* CdSiPAs (I212121): DFT-PBEsol lowest optical-branch frequency at the BZ center (negative for an imaginary mode) 52.52 cm⁻¹, average lattice thermal conductivity at 300 K 7.935 W/m·K, average lattice thermal conductivity of the isotopically pure crystal at 300 K 8.072 W/m·K
* BiSI (P21/m), on the lattice of BiSBr: vdW-DF-C09 lowest optical-branch frequency at the BZ center (negative for an imaginary mode) 46.82 cm⁻¹
* SrPbFeTaO6 (F-43m): DFT-r2SCAN (remark: not the ground state) lowest optical-branch frequency at the BZ center (negative for an imaginary mode) -120.8 cm⁻¹
* KSnH (Ama2): DFT-HSE06 lowest optical-branch frequency at the BZ center (negative for an imaginary mode) 17.77 cm⁻¹
* BaRh2AsP (I4mm): DFT-HSE06 lowest optical-branch frequency at the BZ center (negative for an imaginary mode) 81.94 cm⁻¹
* Cd5HgS6 (P3m1): DFT-PBEsol lowest optical-branch frequency at the BZ center (negative for an imaginary mode) 21.92 cm⁻¹, average lattice thermal conductivity at 300 K 4.194 W/m·K, lattice thermal conductivity perpendicular to the c axis at 300 K 4.946 W/m·K, average lattice thermal conductivity of the isotopically pure crystal at 300 K 4.339 W/m·K
* Ba3MgO (Pm-3m): DFT-PBEsol lowest optical-branch frequency at the BZ center (negative for an imaginary mode) 44.54 cm⁻¹
* Rb3LaCl6 (R-3): r2SCAN+D3(BJ)-ATM lowest optical-branch frequency at the BZ center (negative for an imaginary mode) 51.19 cm⁻¹, average electronic part of the relative permittivity 2.346, directionally averaged long-wavelength refractive index 1.532, signed birefringence (nε − nω) 0.011
* Pb6S3Se2Te (C2/m): DFT-PBEsol lowest optical-branch frequency at the BZ center (negative for an imaginary mode) 27.95 cm⁻¹, average lattice thermal conductivity at 300 K 1.158 W/m·K, average lattice thermal conductivity of the isotopically pure crystal at 300 K 1.160 W/m·K
* CaZn2AlSi (Imm2): HSEsol lowest optical-branch frequency at the BZ center (negative for an imaginary mode) 114.1 cm⁻¹
* Cs2PtF4Cl2 (I4/mmm), -1% uniaxial strain along [001]: DFT-PBEsol lowest optical-branch frequency at the BZ center (negative for an imaginary mode) 28.36 cm⁻¹, average electronic part of the relative permittivity 2.821, directionally averaged long-wavelength refractive index 1.680, signed birefringence (nε − nω) 0.146
* InAl3P2Sb2 (Cm): DFT-r2SCAN lowest optical-branch frequency at the BZ center (negative for an imaginary mode) 55.80 cm⁻¹
* In3Ge (I4/mmm): DFT-PBEsol lowest optical-branch frequency at the BZ center (negative for an imaginary mode) 39.70 cm⁻¹
* AuCuZnAl (P4mm): DFT-PBEsol lowest optical-branch frequency at the BZ center (negative for an imaginary mode) 87.43 cm⁻¹
* GeS2 (Ibam), on the lattice of SiS2: HSE06+D3 lowest optical-branch frequency at the BZ center (negative for an imaginary mode) 73.89 cm⁻¹
* Zr4CN3 (R-3m), +1.5% shear strain between [0001] and [1-100]: DFT-r2SCAN lowest optical-branch frequency at the BZ center (negative for an imaginary mode) 119.2 cm⁻¹